{"formula": "Y2Ru2Rh6Ge12N", "sg": "Cmm2, orthorhombic", "case": "ISPIN = 1", "xc": "r²SCAN", "calculated energy band gap [eV]": 0.0}
{"formula": "Cu2ZrSe3", "sg": "C2/m, monoclinic", "xc": "HSE06", "calculated energy band gap [eV]": 1.0}
{"formula": "In2SbP", "sg": "P-4m2, tetragonal", "xc": "HSE06", "calculated energy band gap [eV]": 0.4}
{"formula": "Nb3Sb2Te5", "sg": "P42/mnm", "xc": "r²SCAN", "calculated energy band gap [eV]": 1.1}
{"formula": "Sc16W15N48S", "sg": "R3, rhombohedral", "xc": "r2SCANh", "calculated energy band gap [eV]": 2.5}
{"formula": "Cu2Ga2Te3Se", "sg": "C2, monoclinic", "xc": "HSE06", "calculated energy band gap [eV]": 1.3}
{"formula": "Ca2Zr3O8", "sg": "C2/m", "xc": "HSE06", "calculated energy band gap [eV]": 5.4}
{"formula": "InAs", "measured": "band gap = 0.35 eV (bulk)", "xc": "HSE06", "calculated energy band gap [eV]": 0.4}
{"formula": "Pd4Pt4Bi", "sg": "I4/mmm, tetragonal", "xc": "r²SCAN", "calculated energy band gap [eV]": 0.0}
{"formula": "Cr3Au5", "sg": "Cmmm", "xc": "r2SCAN+rVV10", "calculated energy band gap [eV]": 0.0}
{"formula": "SrLaPt2P2", "sg": "P63/mmc, hexagonal", "xc": "r²SCAN", "calculated energy band gap [eV]": 0.0}
{"formula": "RbZr2Sb3O12", "sg": "R-3c", "xc": "r²SCAN", "calculated energy band gap [eV]": 3.7}